Relaxed structures from a DFT study of Al on Y's site next to F on O's site in Y2O3 (Ia-3)

They can include metastable forms and reference structures, such as a clean host or a free molecule. Learned potentials proposed many of the starting structures, and made any amorphous part.

A periodic cell (AlFO95Y63, charge +1), relaxed in HSE06:
160
Lattice="0 -10.5872 -10.5872 10.5872 0 10.5872 -10.5872 -10.5872 0" pbc="T T T"
O -1.588 -11.853 -9.427
O -4.126 -14.28 -9.322
O -6.544 -17.065 -8.961
Y -7.937 -18.5 -7.887
Y -4.943 -15.858 -7.936
Y -2.64 -13.227 -7.94
Y -0.34 -10.584 -7.942
O -6.263 -19.9 -6.865
O -6.565 -14.719 -6.903
O -4.025 -11.746 -6.899
O 1.307 -9.419 -6.913
O -4.16 -17.479 -6.571
O -1.154 -12.187 -6.567
O -8.947 -17.166 -6.456
O -3.688 -14.607 -6.453
O -1.589 -9.321 -6.451
Y -5.295 -13.226 -5.642
Y 0.003 -7.952 -5.631
Y -2.648 -16.224 -5.29
Y -7.932 -15.525 -5.288
Y -2.646 -10.933 -5.294
Y 2.674 -10.315 -5.336
Y -5.265 -18.568 -4.989
Y 0.003 -13.231 -4.947
O -6.881 -17.18 -4.184
O -3.684 -19.899 -4.137
O -1.61 -14.614 -4.133
O 1.581 -11.851 -4.116
O -3.691 -9.319 -4.125
O -1.163 -17.481 -4.023
O -6.452 -14.283 -4.018
O -4.147 -12.187 -4.021
O 1.163 -8.993 -4.034
O -1.155 -6.899 -4.026
O 4.035 -9.438 -3.774
O -4.039 -17.065 -3.707
O -9.311 -14.715 -3.685
O 1.268 -14.725 -3.692
O -1.281 -11.747 -3.691
Y -2.648 -13.233 -2.653
Y -4.948 -10.582 -2.651
Y 5.636 -10.59 -2.654
Y 2.646 -7.952 -2.673
Y -2.636 -7.94 -2.651
Y -2.647 -18.527 -2.641
Y -5.634 -15.885 -2.646
Y -0.344 -15.88 -2.643
Y -7.934 -13.239 -2.644
Y 2.643 -13.235 -2.649
Y 0.343 -10.588 -2.648
Y -0.34 -5.294 -2.647
O -1.266 -20.011 -1.6
O 1.273 -17.044 -1.586
O -4.043 -14.696 -1.588
O -6.563 -11.742 -1.551
O 4.021 -11.738 -1.613
O -1.288 -9.442 -1.584
O 1.274 -6.463 -1.614
O -1.169 -14.278 -1.268
O -9.405 -12.187 -1.256
O 1.157 -12.198 -1.264
O 6.447 -8.987 -1.277
O 4.135 -6.896 -1.286
O -1.148 -3.682 -1.267
O -1.606 -17.148 -1.151
O 3.69 -14.613 -1.15
O -3.692 -11.854 -1.165
O 6.897 -11.855 -1.168
O 1.604 -9.317 -1.165
O -4.134 -8.974 -1.248
O -1.601 -6.562 -1.161
O -6.882 -14.579 -1.122
Y 0 -18.531 -0.339
Y -5.268 -13.187 -0.311
Y 5.294 -13.233 -0.349
Y -0.009 -7.946 -0.343
Y 2.651 -16.232 0.008
Y -2.657 -15.535 -0.001
Y -7.964 -10.951 -0.017
Y 2.64 -10.936 -0.001
Y -2.683 -10.251 0.011
Y 7.939 -10.242 -0.001
Y 2.65 -5.639 0
Y -2.629 -4.938 -0.004
Y -0.01 -13.232 0.346
Y -5.241 -7.884 0.334
Y 5.289 -7.944 0.343
Y 0.015 -2.654 0.359
F -7.098 -9.087 0.905
O 1.59 -14.622 1.16
O -1.626 -11.853 1.154
O 3.684 -9.321 1.16
O -3.672 -6.587 1.153
O 6.899 -6.565 1.158
O 1.637 -4.007 1.169
O 1.19 -17.515 1.3
O -4.172 -14.267 1.275
O 4.128 -12.197 1.268
O -1.235 -8.986 1.279
O 9.431 -8.982 1.274
O 1.15 -6.899 1.268
O -6.257 -11.754 1.48
O -1.297 -14.71 1.616
O 1.253 -11.746 1.61
O 6.563 -9.429 1.604
O 4.023 -6.464 1.599
O -1.259 -4.13 1.606
O 1.303 -1.151 1.598
O -4.243 -9.529 1.671
Y 0.336 -15.876 2.647
Y -2.687 -13.218 2.625
Y 2.639 -13.23 2.644
Y -0.366 -10.588 2.647
Y 4.942 -10.586 2.645
Y 2.643 -7.942 2.646
Y 7.941 -7.942 2.647
Y 0.358 -5.284 2.647
Al -5.374 -10.607 2.679
Y -2.677 -7.957 2.686
Y 5.637 -5.306 2.651
Y 2.685 -2.595 2.702
O -4.172 -11.619 3.606
O 1.253 -9.43 3.688
O -1.293 -6.467 3.677
O 9.328 -6.456 3.693
O 4.029 -4.156 3.67
O 1.148 -14.283 4.025
O -1.219 -12.189 4.018
O 4.129 -8.982 4.027
O 6.459 -6.896 4.029
O 1.174 -3.669 4.015
O 3.681 -11.858 4.135
O -1.623 -9.319 4.139
O 1.594 -6.56 4.137
O 6.905 -3.995 4.126
O 3.584 -1.434 4.304
Y -0.004 -7.938 4.948
Y 5.262 -2.649 4.958
Y -2.677 -10.927 5.287
Y 2.642 -10.239 5.292
Y 7.944 -5.631 5.291
Y 2.649 -4.945 5.29
Y -0.011 -13.229 5.635
Y 5.294 -7.938 5.642
O 1.603 -11.859 6.458
O 3.686 -6.57 6.458
O 8.989 -4.02 6.454
O 6.458 -1.599 6.545
O 1.156 -8.978 6.57
O 4.14 -3.707 6.573
O -1.277 -11.733 6.885
O 4.02 -9.436 6.908
O 6.569 -6.453 6.899
Y 0.342 -10.586 7.935
Y 2.647 -7.939 7.94
Y 4.953 -5.292 7.941
Y 7.943 -2.644 7.937
O 6.572 -4.134 8.984
O 4.146 -6.899 9.331
O 1.609 -9.336 9.439

A periodic cell (AlFO95Y63, net moment 1 μB), relaxed in HSE06:
160
Lattice="0 -10.5872 -10.5872 10.5872 0 10.5872 -10.5872 -10.5872 0" pbc="T T T"
O -1.586 -11.852 -9.425
O -4.137 -14.292 -9.312
O -6.532 -17.044 -9.048
Y -4.987 -15.921 -7.876
Y -2.653 -13.24 -7.941
Y -0.325 -10.574 -7.938
Y -7.841 -18.434 -7.797
O -6.242 -19.981 -6.884
O -6.557 -14.647 -6.93
O -4.022 -11.745 -6.902
O 1.321 -9.403 -6.895
O -4.051 -17.504 -6.56
O -1.149 -12.187 -6.569
O -1.594 -9.327 -6.458
O -9.063 -17.138 -6.437
O -3.69 -14.614 -6.44
Y -5.297 -13.223 -5.646
Y -0.002 -7.951 -5.628
Y -2.635 -16.23 -5.293
Y -7.875 -15.589 -5.34
Y -2.643 -10.936 -5.298
Y 2.68 -10.313 -5.342
Y -5.342 -18.486 -5.043
Y 0.008 -13.227 -4.946
O -3.687 -19.892 -4.15
O -1.598 -14.61 -4.131
O 1.576 -11.846 -4.11
O -3.688 -9.318 -4.13
O -1.158 -17.483 -4.023
O -6.917 -17.145 -4.046
O -6.438 -14.28 -4.022
O -4.141 -12.182 -4.021
O 1.155 -8.99 -4.018
O -1.163 -6.895 -4.021
O 4.029 -9.416 -3.784
O -4.048 -17.042 -3.713
O -9.304 -14.724 -3.689
O 1.274 -14.724 -3.691
O -1.281 -11.745 -3.69
Y -2.661 -18.529 -2.661
Y -7.934 -13.253 -2.657
Y -2.648 -13.237 -2.656
Y 2.65 -13.228 -2.653
Y -4.945 -10.584 -2.653
Y 5.635 -10.568 -2.676
Y 2.644 -7.953 -2.65
Y -2.635 -7.937 -2.651
Y -5.643 -15.884 -2.628
Y -0.343 -15.881 -2.643
Y 0.344 -10.586 -2.647
Y -0.333 -5.291 -2.649
O -1.265 -20.007 -1.601
O 1.271 -17.048 -1.598
O -4.037 -14.687 -1.578
O 4.024 -11.729 -1.622
O -1.288 -9.438 -1.589
O 1.267 -6.461 -1.593
O -6.561 -11.737 -1.548
O -1.166 -14.277 -1.27
O -9.403 -12.185 -1.253
O 1.161 -12.201 -1.267
O -4.131 -8.978 -1.258
O 6.446 -8.983 -1.279
O -1.149 -3.681 -1.265
O -1.606 -17.147 -1.153
O 3.693 -14.606 -1.158
O -3.689 -11.854 -1.166
O 6.898 -11.851 -1.173
O 4.133 -6.897 -1.246
O -1.607 -6.562 -1.157
O -6.884 -14.575 -1.113
O 1.592 -9.323 -1.147
Y 0.01 -18.522 -0.325
Y -5.268 -13.184 -0.308
Y 5.297 -13.235 -0.343
Y -0.011 -7.944 -0.339
Y 2.645 -16.228 0.006
Y -2.655 -15.535 -0.002
Y -7.959 -10.94 -0.008
Y 2.643 -10.936 -0.004
Y -2.678 -10.253 0.007
Y 7.943 -10.242 -0.005
Y 2.651 -5.64 0.01
Y -2.642 -4.942 0.01
Y -0.007 -13.232 0.343
Y -5.242 -7.884 0.32
Y 5.291 -7.945 0.35
Y 0.013 -2.653 0.36
F -7.078 -9.087 0.93
O 1.588 -14.607 1.153
O -1.627 -11.855 1.154
O 3.684 -9.319 1.162
O -3.668 -6.603 1.158
O 6.899 -6.565 1.158
O 1.636 -4.006 1.171
O 1.196 -17.484 1.302
O -4.173 -14.268 1.277
O 4.131 -12.184 1.262
O -1.215 -9 1.272
O 9.433 -8.982 1.275
O 1.153 -6.901 1.275
O -6.249 -11.776 1.477
O -1.302 -14.706 1.608
O 1.251 -11.735 1.6
O 6.565 -9.434 1.601
O 4.024 -6.464 1.613
O -1.258 -4.132 1.609
O 1.308 -1.153 1.601
O -4.222 -9.545 1.65
Y 0.327 -15.882 2.648
Y -2.682 -13.222 2.628
Y 2.635 -13.222 2.644
Y -0.361 -10.595 2.648
Y 4.943 -10.586 2.644
Y 2.646 -7.943 2.649
Y 7.94 -7.944 2.649
Y 0.363 -5.285 2.649
Al -5.352 -10.62 2.656
Y -2.653 -7.96 2.68
Y 5.64 -5.307 2.652
Y 2.687 -2.598 2.704
O -4.166 -11.639 3.595
O 1.26 -9.433 3.69
O -1.258 -6.471 3.673
O 9.292 -6.452 3.684
O 4.031 -4.163 3.666
O 1.16 -14.275 4.016
O -1.214 -12.195 4.018
O 4.132 -8.978 4.028
O 6.45 -6.9 4.03
O 1.173 -3.674 4.016
O 3.683 -11.837 4.133
O -1.604 -9.327 4.136
O 1.606 -6.562 4.141
O 6.905 -4 4.128
O 3.551 -1.477 4.34
Y 0.003 -7.941 4.947
Y 5.263 -2.651 4.957
Y -2.681 -10.917 5.287
Y 2.645 -10.239 5.294
Y 7.941 -5.631 5.291
Y 2.652 -4.942 5.29
Y 0.007 -13.244 5.631
Y 5.293 -7.938 5.644
O 1.606 -11.859 6.46
O 3.685 -6.57 6.452
O 8.99 -4.021 6.453
O 6.457 -1.597 6.54
O 1.157 -8.982 6.571
O 4.146 -3.711 6.571
O -1.276 -11.733 6.885
O 4.022 -9.437 6.907
O 6.566 -6.453 6.899
Y 0.341 -10.587 7.938
Y 2.647 -7.938 7.939
Y 4.953 -5.292 7.941
Y 7.945 -2.641 7.936
O 6.572 -4.134 8.984
O 4.15 -6.906 9.305
O 1.612 -9.333 9.442

A periodic cell (AlFO95Y63, charge -1), relaxed in HSE06:
160
Lattice="0 -10.5872 -10.5872 10.5872 0 10.5872 -10.5872 -10.5872 0" pbc="T T T"
O -1.604 -11.86 -9.429
O -4.141 -14.284 -9.316
O -6.59 -17.002 -8.96
Y -8.02 -18.513 -8.023
Y -4.957 -15.885 -7.934
Y -2.645 -13.238 -7.943
Y -0.345 -10.588 -7.94
O -6.566 -14.726 -6.88
O -4.02 -11.75 -6.916
O 1.277 -9.428 -6.889
O -1.155 -12.192 -6.574
O -4.177 -17.492 -6.526
O -3.686 -14.618 -6.454
O -1.596 -9.316 -6.453
F -6.601 -19.333 -6.445
O -9.009 -17.129 -6.447
Y -5.296 -13.236 -5.647
Y -0.006 -7.929 -5.625
Y -2.638 -16.233 -5.304
Y -7.952 -15.521 -5.276
Y -2.645 -10.934 -5.302
Y 2.611 -10.284 -5.268
Y 0.017 -13.227 -4.957
Y -5.263 -18.463 -4.852
O -1.568 -14.635 -4.184
O -3.687 -19.893 -4.133
O -6.904 -17.124 -4.097
O -4.133 -12.198 -4.074
O 1.556 -11.829 -4.083
O -3.684 -9.315 -4.132
O -1.163 -17.501 -4.036
O -6.453 -14.257 -4.007
O 1.141 -8.975 -4.001
O -1.171 -6.89 -4.016
O -4.023 -17.027 -3.658
O -9.322 -14.703 -3.674
O 1.287 -14.716 -3.694
O -1.271 -11.751 -3.716
O 4.028 -9.418 -3.713
Y -0.325 -15.893 -2.67
Y -2.631 -13.263 -2.705
Y 2.658 -13.223 -2.666
Y -4.931 -10.594 -2.662
Y 5.642 -10.59 -2.657
Y -2.628 -18.542 -2.642
Y -5.651 -15.83 -2.594
Y -7.919 -13.217 -2.599
Y 0.317 -10.585 -2.62
Y -2.657 -7.952 -2.616
Y 2.628 -7.933 -2.628
Y -0.35 -5.29 -2.641
O -1.278 -20.031 -1.605
O 1.278 -17.048 -1.61
O -4.002 -14.7 -1.608
O 4.035 -11.74 -1.614
O -1.283 -9.423 -1.605
O 1.259 -6.452 -1.59
O -6.525 -11.723 -1.54
O -1.133 -14.303 -1.31
O -9.422 -12.187 -1.26
O 1.185 -12.193 -1.271
O -3.594 -11.855 -1.34
O 6.449 -8.988 -1.276
O 4.132 -6.894 -1.26
O -1.165 -3.686 -1.264
O -1.586 -17.173 -1.181
O 3.682 -14.6 -1.158
O 6.899 -11.858 -1.166
O -4.158 -9.006 -1.231
O -6.894 -14.588 -1.121
O 1.595 -9.315 -1.137
O -1.614 -6.561 -1.148
Y 0.006 -18.543 -0.36
Y 5.297 -13.237 -0.351
Y -5.137 -13.113 -0.273
Y -0.039 -7.957 -0.326
Y 2.648 -16.221 -0.008
Y -2.638 -15.571 -0.024
Y 2.655 -10.937 0.001
Y -2.722 -10.355 0.048
Y 7.94 -10.248 0.002
Y 2.649 -5.622 0.018
Y -2.654 -4.957 0.011
Y -7.91 -10.884 0.054
Y 0.038 -13.258 0.313
Y 5.293 -7.948 0.346
Y -5.357 -7.97 0.375
Y 0.019 -2.646 0.353
O -7.112 -9.111 0.989
O -1.444 -11.862 1.102
O 6.918 -6.614 1.143
O 1.624 -14.617 1.173
O -4.148 -14.422 1.233
O 3.693 -9.324 1.161
O -3.704 -6.583 1.183
O 1.609 -4.013 1.18
O 1.11 -17.452 1.266
O 4.153 -12.197 1.267
O -1.235 -8.997 1.286
O 9.438 -8.989 1.267
O 1.147 -6.906 1.278
O -6.374 -12.009 1.448
O -1.275 -14.726 1.556
O 1.317 -11.745 1.616
O 6.568 -9.443 1.606
O 4.021 -6.473 1.607
O -1.273 -4.139 1.605
O 1.269 -1.15 1.609
O -4.206 -9.457 1.752
Al -4.799 -11.176 2.007
Y -2.702 -13.196 2.506
Y 2.656 -13.236 2.646
Y -0.34 -10.604 2.631
Y 4.948 -10.589 2.646
Y 2.643 -7.943 2.643
Y 7.945 -7.944 2.646
Y 0.348 -5.287 2.649
Y 5.64 -5.31 2.649
Y 0.321 -15.851 2.656
Y -2.703 -7.976 2.671
Y 2.672 -2.567 2.708
O -4.172 -11.669 3.649
O 1.268 -9.434 3.682
O -1.295 -6.469 3.678
O 9.306 -6.445 3.692
O 4.022 -4.146 3.666
O 1.154 -14.252 4.028
O -1.218 -12.184 3.997
O 4.136 -8.981 4.022
O 6.46 -6.911 4.028
O 1.152 -3.696 4.025
O 3.693 -11.855 4.134
O -1.615 -9.33 4.137
O 1.598 -6.567 4.135
O 6.891 -3.998 4.104
O 3.494 -1.419 4.387
Y -0.006 -7.953 4.932
Y 5.247 -2.62 4.935
Y -2.687 -10.939 5.257
Y 2.645 -10.24 5.291
Y 7.926 -5.617 5.285
Y 2.655 -4.943 5.28
Y -0.018 -13.218 5.631
Y 5.296 -7.94 5.642
O 3.686 -6.572 6.446
O 1.605 -11.855 6.455
O 8.982 -4.017 6.454
O 1.159 -8.98 6.552
O 4.146 -3.709 6.569
O 6.449 -1.601 6.55
O -1.288 -11.736 6.876
O 4.024 -9.436 6.89
O 6.56 -6.451 6.897
Y 0.35 -10.596 7.936
Y 2.655 -7.955 7.946
Y 4.948 -5.298 7.938
Y 7.94 -2.645 7.934
O 6.565 -4.136 8.985
O 4.137 -6.882 9.314
O 1.573 -9.334 9.388

A periodic cell (AlFO95Y63, charge +1), relaxed in DD-r2SCAN (26.7% exact exchange):
160
Lattice="0 -10.5661 -10.5661 10.5661 0 10.5661 -10.5661 -10.5661 0" pbc="T T T"
O -1.584 -11.829 -9.407
O -4.117 -14.252 -9.303
O -6.529 -17.033 -8.942
Y -7.915 -18.467 -7.87
Y -4.934 -15.827 -7.921
Y -2.634 -13.2 -7.924
Y -0.336 -10.564 -7.925
O -6.245 -19.865 -6.853
O -6.552 -14.691 -6.889
O -4.016 -11.723 -6.884
O 1.306 -9.401 -6.898
O -4.152 -17.445 -6.558
O -1.151 -12.163 -6.553
O -8.928 -17.132 -6.442
O -3.68 -14.579 -6.44
O -1.585 -9.303 -6.437
Y -5.284 -13.201 -5.628
Y 0.005 -7.936 -5.617
Y -2.643 -16.19 -5.279
Y -7.916 -15.497 -5.277
Y -2.641 -10.91 -5.282
Y 2.669 -10.297 -5.324
Y -5.256 -18.534 -4.983
Y 0.004 -13.205 -4.938
O -6.867 -17.147 -4.176
O -3.676 -19.86 -4.129
O -1.606 -14.585 -4.124
O 1.579 -11.827 -4.106
O -3.683 -9.301 -4.116
O -1.161 -17.447 -4.014
O -6.438 -14.254 -4.009
O -4.139 -12.163 -4.012
O 1.162 -8.976 -4.026
O -1.151 -6.886 -4.016
O 4.028 -9.42 -3.765
O -4.032 -17.031 -3.699
O -9.292 -14.685 -3.676
O 1.266 -14.696 -3.683
O -1.277 -11.724 -3.682
Y 2.642 -7.937 -2.665
Y -2.641 -18.491 -2.636
Y -5.621 -15.853 -2.64
Y -0.342 -15.848 -2.637
Y -7.917 -13.212 -2.637
Y -2.643 -13.208 -2.646
Y 2.639 -13.209 -2.643
Y -4.939 -10.562 -2.644
Y 0.341 -10.568 -2.641
Y 5.623 -10.569 -2.648
Y -2.63 -7.925 -2.644
Y -0.336 -5.284 -2.64
O -1.262 -19.971 -1.596
O 1.27 -17.009 -1.582
O -4.036 -14.666 -1.583
O 4.014 -11.715 -1.609
O -1.285 -9.424 -1.579
O 1.272 -6.451 -1.61
O -6.549 -11.717 -1.545
O -1.167 -14.25 -1.264
O -9.385 -12.161 -1.251
O 1.155 -12.175 -1.26
O 6.435 -8.97 -1.273
O 4.127 -6.883 -1.282
O -1.144 -3.674 -1.263
O -3.685 -11.831 -1.16
O 6.885 -11.832 -1.164
O 1.601 -9.299 -1.161
O -4.126 -8.957 -1.244
O -1.597 -6.55 -1.157
O -1.603 -17.114 -1.148
O 3.683 -14.585 -1.147
O -6.868 -14.55 -1.118
Y 0.001 -18.494 -0.335
Y -5.259 -13.159 -0.304
Y 5.284 -13.206 -0.346
Y -0.008 -7.931 -0.339
Y 2.646 -16.198 0.01
Y -2.652 -15.505 0
Y -7.945 -10.924 -0.012
Y 2.636 -10.913 0
Y -2.678 -10.233 0.013
Y 7.924 -10.224 0.001
Y 2.646 -5.627 0.001
Y -2.623 -4.931 -0.003
Y -0.01 -13.207 0.345
Y -5.232 -7.872 0.334
Y 5.279 -7.929 0.342
Y 0.016 -2.649 0.357
F -7.08 -9.069 0.909
O 1.587 -14.594 1.159
O -1.623 -11.829 1.154
O 3.677 -9.303 1.159
O -3.664 -6.575 1.152
O 6.886 -6.552 1.157
O 1.636 -3.998 1.168
O 1.19 -17.483 1.298
O -4.164 -14.238 1.275
O 4.12 -12.174 1.267
O -1.232 -8.968 1.277
O 9.413 -8.964 1.273
O 1.148 -6.885 1.267
O -6.24 -11.724 1.481
O -1.293 -14.681 1.615
O 1.251 -11.723 1.608
O 6.551 -9.411 1.602
O 4.016 -6.451 1.598
O -1.255 -4.121 1.604
O 1.303 -1.148 1.597
O -4.235 -9.513 1.671
Y 0.335 -15.847 2.643
Y -2.682 -13.191 2.622
Y 2.634 -13.205 2.64
Y -0.363 -10.567 2.643
Y 4.935 -10.566 2.641
Y 2.638 -7.926 2.642
Y 7.926 -7.927 2.644
Y 0.356 -5.274 2.643
Y 5.625 -5.296 2.647
Al -5.359 -10.585 2.675
Y -2.673 -7.943 2.68
Y 2.683 -2.59 2.695
O -4.165 -11.594 3.598
O 1.251 -9.412 3.682
O -1.289 -6.454 3.67
O 9.31 -6.444 3.687
O 4.022 -4.147 3.663
O 1.147 -14.255 4.018
O -1.216 -12.165 4.011
O 4.121 -8.964 4.021
O 6.447 -6.883 4.023
O 1.173 -3.661 4.007
O 3.674 -11.835 4.128
O -1.62 -9.301 4.131
O 1.592 -6.547 4.13
O 6.893 -3.988 4.12
O 3.578 -1.431 4.296
Y -0.005 -7.922 4.94
Y 5.254 -2.644 4.951
Y -2.671 -10.904 5.277
Y 2.637 -10.22 5.283
Y 7.929 -5.618 5.282
Y 2.645 -4.936 5.28
Y -0.01 -13.203 5.623
Y 5.284 -7.923 5.631
O 1.601 -11.835 6.447
O 3.68 -6.556 6.447
O 8.972 -4.013 6.443
O 6.446 -1.596 6.533
O 1.153 -8.961 6.558
O 4.133 -3.699 6.561
O -1.274 -11.709 6.873
O 4.012 -9.417 6.896
O 6.557 -6.441 6.887
Y 0.34 -10.565 7.921
Y 2.641 -7.922 7.926
Y 4.945 -5.282 7.927
Y 7.928 -2.639 7.923
O 6.559 -4.126 8.967
O 4.138 -6.887 9.314
O 1.609 -9.315 9.424

A periodic cell (AlFO95Y63, net moment 1 μB), relaxed in DD-r2SCAN (26.7% exact exchange):
160
Lattice="0 -10.5661 -10.5661 10.5661 0 10.5661 -10.5661 -10.5661 0" pbc="T T T"
O -1.582 -11.828 -9.407
O -4.129 -14.266 -9.293
O -6.517 -17.01 -9.032
Y -4.978 -15.889 -7.863
Y -2.647 -13.214 -7.925
Y -0.321 -10.553 -7.922
Y -7.821 -18.398 -7.779
O -6.224 -19.95 -6.871
O -6.544 -14.619 -6.916
O -4.014 -11.722 -6.888
O 1.319 -9.384 -6.883
O -1.147 -12.164 -6.556
O -4.042 -17.469 -6.548
O -9.047 -17.102 -6.423
O -3.682 -14.585 -6.428
O -1.591 -9.309 -6.445
Y -5.287 -13.198 -5.633
Y -0.002 -7.936 -5.615
Y -2.63 -16.196 -5.284
Y -7.862 -15.56 -5.326
Y -2.638 -10.913 -5.287
Y 2.675 -10.295 -5.332
Y -5.335 -18.452 -5.039
Y 0.008 -13.201 -4.939
O -3.682 -19.852 -4.144
O -1.595 -14.581 -4.123
O 1.573 -11.822 -4.102
O -3.681 -9.3 -4.121
O -1.156 -17.449 -4.016
O -6.904 -17.111 -4.035
O -6.425 -14.251 -4.013
O -4.134 -12.158 -4.013
O 1.154 -8.973 -4.012
O -1.161 -6.882 -4.013
O 4.021 -9.397 -3.776
O -4.041 -17.008 -3.707
O -9.284 -14.695 -3.682
O 1.271 -14.695 -3.684
O -1.278 -11.723 -3.682
Y -2.657 -18.491 -2.656
Y -2.644 -13.211 -2.65
Y 5.621 -10.547 -2.671
Y -5.629 -15.853 -2.622
Y -0.342 -15.85 -2.638
Y -7.918 -13.225 -2.649
Y 2.645 -13.202 -2.649
Y -4.938 -10.564 -2.647
Y 0.341 -10.566 -2.642
Y -2.631 -7.922 -2.645
Y 2.639 -7.938 -2.643
Y -0.33 -5.282 -2.644
O -1.262 -19.966 -1.598
O 1.268 -17.014 -1.595
O -4.031 -14.657 -1.573
O 4.016 -11.706 -1.619
O -1.286 -9.42 -1.585
O 1.264 -6.449 -1.589
O -6.548 -11.712 -1.543
O -1.165 -14.249 -1.267
O 1.158 -12.178 -1.264
O -4.124 -8.961 -1.255
O 6.433 -8.965 -1.276
O -1.146 -3.674 -1.262
O -1.604 -17.113 -1.151
O 3.685 -14.578 -1.156
O -9.383 -12.159 -1.248
O -3.682 -11.83 -1.163
O 6.885 -11.828 -1.17
O 4.125 -6.884 -1.243
O -1.604 -6.549 -1.155
O -6.871 -14.545 -1.109
O 1.588 -9.305 -1.144
Y 0.01 -18.484 -0.321
Y -5.259 -13.156 -0.302
Y 5.287 -13.209 -0.341
Y -0.011 -7.929 -0.336
Y 2.64 -16.194 0.006
Y -2.651 -15.505 -0.002
Y -7.94 -10.912 -0.003
Y 2.638 -10.914 -0.003
Y -2.673 -10.235 0.008
Y 7.927 -10.223 -0.005
Y 2.646 -5.628 0.01
Y -2.637 -4.935 0.01
Y -0.008 -13.207 0.341
Y -5.235 -7.872 0.319
Y 5.28 -7.931 0.348
Y 0.014 -2.647 0.357
F -7.064 -9.067 0.937
O 1.585 -14.58 1.151
O -1.624 -11.832 1.152
O 3.676 -9.302 1.16
O -3.661 -6.591 1.155
O 6.885 -6.553 1.156
O 1.634 -3.997 1.17
O 1.197 -17.453 1.301
O -4.166 -14.24 1.277
O 4.123 -12.161 1.259
O -1.213 -8.983 1.27
O 9.413 -8.964 1.273
O 1.15 -6.887 1.273
O -6.233 -11.746 1.478
O -1.3 -14.677 1.606
O 1.249 -11.713 1.597
O 6.551 -9.416 1.598
O 4.016 -6.452 1.611
O -1.255 -4.124 1.605
O 1.307 -1.15 1.599
O -4.216 -9.529 1.65
Y 0.325 -15.851 2.643
Y -2.678 -13.195 2.624
Y 2.63 -13.197 2.639
Y -0.358 -10.575 2.643
Y 4.935 -10.565 2.639
Y 2.64 -7.928 2.644
Y 7.923 -7.93 2.645
Y 0.361 -5.274 2.645
Y 5.628 -5.298 2.647
Al -5.337 -10.598 2.651
Y -2.65 -7.947 2.673
Y 2.684 -2.593 2.696
O -4.16 -11.615 3.586
O 1.257 -9.415 3.682
O -1.255 -6.46 3.665
O 9.273 -6.441 3.677
O 4.024 -4.155 3.658
O 1.157 -14.246 4.008
O -1.213 -12.171 4.01
O 4.124 -8.96 4.021
O 6.437 -6.888 4.023
O 1.172 -3.666 4.008
O 3.675 -11.814 4.125
O -1.601 -9.31 4.127
O 1.603 -6.549 4.133
O 6.892 -3.993 4.12
O 3.543 -1.477 4.333
Y 0.002 -7.926 4.939
Y 5.254 -2.646 4.949
Y -2.677 -10.894 5.276
Y 2.639 -10.22 5.284
Y 7.926 -5.619 5.282
Y 2.647 -4.934 5.279
Y 0.006 -13.217 5.619
Y 5.282 -7.923 5.631
O 1.603 -11.835 6.448
O 3.677 -6.556 6.44
O 8.972 -4.013 6.441
O 6.444 -1.595 6.527
O 1.154 -8.965 6.558
O 4.138 -3.704 6.558
O -1.273 -11.709 6.871
O 4.014 -9.418 6.894
O 6.552 -6.441 6.886
Y 0.339 -10.566 7.924
Y 2.64 -7.922 7.923
Y 4.944 -5.282 7.926
Y 7.929 -2.636 7.921
O 6.56 -4.127 8.966
O 4.14 -6.895 9.287
O 1.612 -9.312 9.426
